First-principles data

At the HSE06 level, Tc on Ga's site in zinc-blende GaP (space group F-43m) (in its lowest form at each charge) (remark: not checked against measurements) shows a lowest principal value of the defect elastic dipole, q = -1, Fermi energy at the valence-band maximum (expansion positive) of -3.0 eV, an intermediate principal double-force moment of the defect (elastic dipole, positive = expansive), charge -1, Fermi level at the top of the valence band of -3.0 eV and a most positive principal value of the elastic dipole tensor for charge state -1, Fermi level pinned at the VBM (positive for an expansive defect) of 1.8 eV.
At the r²SCAN+rVV10 level, the reaction Sn-O + CH3OH → Sn-OCH3 + H-O of one molecule with one Sn-O bond in non-crystalline SnO2 (lowest among the bonds of this kind examined) (remark: barely checked against measurements; a learned potential made the glass; probably about 0.2 eV too low, to judge by coupled cluster on molecules; the search is unsure in glasses with a metal; the molecule may have easier ways to react; the attacked bond doesn't fully break) shows a saddle-point energy (isolated molecule + pristine glass taken as zero) of 1.08 eV.
At the HSE06 on r²SCAN geometries level, substitutional In on the Ga site at a pure-edge threading dislocation (b = a) in gallium nitride (space group No. 186) (Burgers vector 1/3⟨11-20⟩, line along [0001], glide plane (1-100), core structure: 8 ring, one defect per 10.4 Å of line) (remark: the same calculation in r2SCAN missed its lab check in Si; the clean core has a lower form, which was corrected for) shows an Eb to the dislocation (Eb > 0 attractive), EF − E_VBM = 0.65 eV of 1.33 eV and an Eb to the dislocation (Eb > 0 attractive), EF − E_VBM = 2.84 eV of 1.33 eV.
At the r²SCAN+rVV10 level, the band of the O-H stretch of hydrogen-bonded OH bonded to Mo (one mode per cell) at the reacting site before the step O-MoCl3(OH)* + H2O → O-MoCl2(OH)2* + HCl (earlier: MoCl5 binds at O-H and loses Cl as HCl, then H2O replaces the grafted group's Cl with OH, releasing HCl) on hydroxylated α-cristobalite SiO2(101) (single silanols, 4.9 OH/nm²) (cell area 1.6 nm²) (remark: such values missed their lab check in r2SCAN+rVV10) shows a harm. freq. of 3057 cm⁻¹ and a harmonic frequency ω of the deuterated analog (D for H) of 2229 cm⁻¹.
At the optB86b-vdW level, a bilayer of HfSSe (S-Hf-Se from the bottom) on HfSSe (Se-Hf-S from the bottom) sliding from AcB CaB to AcB AbC stacking (stacking sequence read from the bottom up, capital letters denote anions) (remark: not checked against measurements; sensitive to the choice of valence shells) shows an EDW (shear wall, FK model) of 0.634 eV/nm, a tensile domain-wall energy per unit length in the FK model of 0.998 eV/nm and a tensile soliton width (Frenkel-Kontorova model) of 7.30 nm.
According to harmonic transition-state theory on r²SCAN+rVV10//rev-vdW-DF2, CHCHN* → C2H2* + N* on Co/Si-terminated CoSi2(110) (remark: the same calculation in rev-vdW-DF2 missed its lab check on barriers) has a log10 k_fwd (s⁻¹) at 200 °C of -0.8, a log10 k_fwd (s⁻¹) at 300 °C of 1.6, a log10 k_fwd (s⁻¹) at 400 °C of 3.4 and a log10 of the backward rate constant in site⁻¹ s⁻¹ at 300 °C and unit coverages of 3.5.
At the PBEsol on r²SCAN geometries level, a rhodium-on-titanium substitution in titanium disilicide (space group No. 63) (rich limits from the elemental reference phases or the onset of spontaneous vacancy formation, neglecting secondary compound phases) (remark: not checked against measurements) shows a dissolution energy of Rh from bulk Rh (Ti-rich) of 1.93 eV and a dissolution energy of Rh from bulk Rh (Si-rich) of -0.09 eV.
At the HSE06 ΔSCF level, a Ge atom (bonded to 4 Si at 2.39 to 2.42 Å; 3.8 Å from the defect's centre; 6.2 Å into the Si0.75Ge0.25 from the other interface) at a Ge vacancy (charge -1; spin moment 1 μB; 7.6 Å into the Si0.75Ge0.25 from the interface) in a stack of pseudomorphic Si0.75Ge0.25 on Si(001) (remark: atoms' shifts narrowly missed their lab check; one small model of the interface; the mean of any spin-split line) shows a XPS binding-energy shift of Ge 2p from the same atom's defect-free value of -0.33 eV.
According to PBEsol on HSE06 geometries, a manganese-on-aluminum substitution in sapphire (aluminum oxide) (-1 charge state, S = 5/2, symmetry close to C3) has a total aluminum spin population of 0.04 electrons, a total manganese spin population of 4.44 electrons and a total oxygen spin population of 0.52 electrons.
At the r2SCAN level, a V_O–F complex near the m-HfO2(001)/a-SiO2 interface (z = 2.0 Å into amorphous SiO2, with z = 0 at interface 1) (remark: one site in one model; not checked against measurements) shows a binding energy of F relative to a free F atom (positive if bound), charge state +1 before and after binding of 7.06 eV, a binding energy (positive if bound) relative to a free F atom (Fermi level at the VBM of monoclinic HfO2) of 3.63 eV and a binding energy (positive if bound) relative to a free F atom (Fermi level at mid-gap of monoclinic HfO2) of 5.93 eV.
According to HSE06 on r²SCAN geometries, a Ga atom (bonded to 5 O at 1.85 to 2.00 Å) in amorphous Ga2O3 (defect-free, quenched sample 5) (remark: such values missed their lab check; a learned potential made the glass) has a C_Q (e²qQ/h) of ⁷¹Ga of -27.8 MHz.
At the HSE06 level, a defect pair of an yttrium-on-aluminum substitution and a zinc-on-aluminum substitution in wurtzite aluminum nitride (charge 0, spin 1/2, about Cs symmetry, nucleus: Al with 4 N at 1.85 to 1.89 Å, 1.87 Å from the atom with the most spin, mean of 2 alike) (remark: the isotropic part lacks core polarization) shows a ²⁷Al principal hyperfine constant Aii (smallest in magnitude) of -22.1 MHz, a ²⁷Al principal hyperfine constant Aii (middle in magnitude) of -23.6 MHz and a ²⁷Al principal hyperfine constant Aii (largest in magnitude) of -24.2 MHz.
According to r²SCAN on HSE06 geometries, a defect pair of a scandium-on-hafnium substitution and a zirconium-on-hafnium substitution in monoclinic hafnia (charge 0, spin 1/2, about C1 symmetry, nucleus: Sc with 7 O at 2.06 to 2.33 Å, part of the defect, 2.19 Å from the atom with the most spin) (remark: transition-metal guests' couplings missed their lab check) has an isotropic ⁴⁵Sc hyperfine coupling constant A_iso of -13.4 MHz and an axial anisotropic part b of the scandium-45 hyperfine tensor (A∥ = a + 2b) of -0.30 MHz.
At the LAK on r²SCAN geometries level, an O atom (bonded to 1 In and 2 Ga; 2.67 Å from the defect) (the lower in coupling of 2 such) at interstitial H (charge +1; as a hydroxyl; nearest metals Ga at 2.4 Å, Ga at 2.5 Å, In at 2.5 Å, Ga at 2.7 Å and Ga at 3.3 Å) in amorphous InGaO_x (In/Ga = 1/5) (remark: such values missed their lab check; a learned potential made the glass) shows an oxygen-17 quadrupolar coupling C_Q of 5.65 MHz.
At the DD-r²SCAN level, a rhenium-on-tungsten substitution in 2H-tungsten diselenide (space group No. 194) (M_tot = 0 μ_B at q = +1, M_tot = 1 μ_B at q = 0) shows a mass-weighted displacement ΔQ between charge states +1 and 0 of 3.20 amu^½ Å and a largest shift in atomic position between the relaxed +1 and 0 charge states of 0.16 Å.
According to optB88-vdW//rev-vdW-DF2, CC(O)CHCO(ads) on Rh(100) (remark: the same calculation in rev-vdW-DF2 missed its lab check) has a formation energy w.r.t. CH4(g) + H2O(g) + H2(g) of 4.96 eV.
At the HSEsol level, Mg on Al's site next to Si on Al's site in rhombohedral LaAlO3 (space group R-3c) (in its lowest form at each charge) (remark: rough, as the host's stress is far from linear; not checked against measurements) shows a relaxation volume ΔV_rel of the 0 charge state of 1.9 Å3, a dE_f/dε for biaxial strain in the (001) plane, tension positive, q = 0 of -43 meV/%, a rate of change of the formation energy with uniaxial-stress tensile strain along [100], q = 0, lowest value over orientations of -15 meV/% and a strain derivative of the defect formation energy for uniaxial stress along [100] (tensile strain positive), charge state 0, maximum over defect orientations of 6 meV/%.
According to TASK on r²SCAN geometries, InGaZnO4 (R3m) with [I_O] = 7.7×10²⁰ cm⁻³ (1.56% of all O sites) (Ga and Zn on distinct layers, neutral supercell dopants, site coordinated by 1 Ga + 3 Zn, host r2SCAN lattice constants, SOC neglected) (remark: not checked against measurements) has an EF relative to the CB edge (undoped host, rigid bands, equal number of added electrons) of 0.918 eV and a g(EF) of the undoped host in the rigid-band model at equal electron concentration of 1.5e+21 per eV per cm³.
At the TASK level, an O vacancy near the interface of amorphous Al2O3 on one-layer MoS2 (3-coordinated site (all Al) in amorphous Al2O3, 2.8 Å away from interface 2) (remark: one site in one model; shallow levels aren't counted; a nearby site is lower; a lower state of another sort isn't counted; a lower structure may be missing) shows a q (stable for all EF in the 1L-MoS2 gap) of 2 e.
At the rev-vdW-DF2//r²SCAN+rVV10 level, the etch step CF4(g) → CF3 (on 1 O and 1 Sr) + F (on 4 Sr and 1 Ti), with the surface's Ti-O, Sr-O and Sr-O parted (CF4 breaking its C-F bond) on bare tetragonal SrTiO3(001), SrO-ended (1.21 nm² cell) (remark: not checked against measurements) shows an adsorption energy E_ads prior to reaction, with negative values for exothermic adsorption of -0.21 eV and a reaction energy from the separated reactants to the product of -3.17 eV.
At the rev-vdW-DF2 level, CH3OH(a) → CH3(a) + OH(a) on Mo(110) precovered with 1.7 × 10¹⁴ C6H6/cm² (surface cell area 1.75 nm²) (remark: this method missed its lab check on clean surfaces' barriers; the program warned about an electronic state; the clean surface's cell may differ in width) shows a transition-state destabilization relative to the clean surface, both energies referenced to the gas (positive = less stable) of 0.03 eV.
At the HSE06 on r²SCAN geometries level, InAlP2 in the P-4m2 structure with 6.25% substitution of In by Mg (6.8×10²⁰ cm⁻³) (ordered alloy, periodic dopants in charge state q = 0, undoped lattice parameters from r2SCAN, w/o SOC) (remark: not checked against measurements) shows a Fermi energy measured down from the top of the valence band in the dopant-free host with as many holes and a uniform neutralizing background of 0.233 eV.
At the ωB97M-V/SMD//B3LYP-D4 level, the scission by HF(aq) with H3PO4(aq) of the Si–N bond in the Si(NHSiH3)(OH)2-NHSiH3 cluster model of SiN_x (3 additional explicit water molecules, 1 M preassociated etchant, associative pathway) (remark: this method missed its lab check) shows an electronic energy change on forming the reactant complex from the isolated reactants of -57.3 kJ/mol, an electronic energy of TS1 (Si–F bond formation and H transfer) relative to the separated reactants of -36.4 kJ/mol, an electronic energy change on forming the intermediate adduct from the isolated reactants of -90.2 kJ/mol, a ΔE_elec of the Si–N bond-breaking transition state TS2 vs. separated reactants of -65.8 kJ/mol and a relative electronic energy of the product complex (separated reactants set to zero) of -124.9 kJ/mol.
At the HSE06 on r²SCAN geometries level, an In atom (bonded to 6 O; to 5 O without the defect; 3.12 Å from the defect) at interstitial H (charge -1; as a hydroxyl; nearest metals Ga at 2.3 Å, Zn at 2.5 Å, In at 2.6 Å, Ga at 3.1 Å and In at 3.1 Å) in amorphous InGaZnO_x (In/Ga/Zn molar ratio 2/3/1) (remark: such values missed their lab check, which had only other elements; a learned potential made the glass; metals trap two of the electrons, and in HSE06 such forms are almost never as stable as charge +1; includes a lasting rearrangement of the glass; the sign means little, as η is near 1) shows a ¹¹⁵In NMR quadrupolar coupling parameter C_Q of 195 MHz.